Calculated properties

CoPt3Si4 in Pm, #6, neutral point defect Vac(Si) (next to 1 Co and 5 Pt), supercell of 32 atoms
functional: DFT (PBE)
mean outward shift of the defect site's first shell of neighbours: 0.038 Å
largest shift of a host atom: 0.187 Å

M'-type YTaO4, point defect Cl(O) (4-fold site), 1/16 substitution
functional: PBE+rVV10L
net spin moment of the cell: 1 μB
largest spin moment on one atom: 0.445 μB

Ta2VC3 in Immm, (001) surface, 14.0 Å film
functional: r2SCAN meta-GGA
density of states within about 0.2 eV of the Fermi level: 0.529 states/eV per atom

CrZnTe2 in R-3m
functional: DFT (PBEsol)
remark: not the ground state
lattice constant a: 3.931 Å
lattice constant c: 19.90 Å
density: 6.971 g/cm³
mean distance to the nearest neighbour: 2.777 Å
shortest distance between two atoms: 2.742 Å